Task: estimate the RPBE ΔSCF on r2SCAN+rVV10 geometries result for a surface Ir atom (bonded to 9 Ir, and to O of the adsorbate; 1.2 Å below the adsorbate-free surface's top heavy atom) beside intact adsorbed acetic acid on Ir(111)-(2×2) with 0.25 ML of O in fcc sites (surface concentration Γ = 0.98 nm⁻²) (remark: at best metastable, as a reacted form is lower).
Answer: core-level Ir 4f7/2 binding energy (from the Fermi level, calibrated to one measured line) 60.52 eV and core-level Ir 4f7/2 binding-energy shift (relative to the substrate's own line) -0.29 eV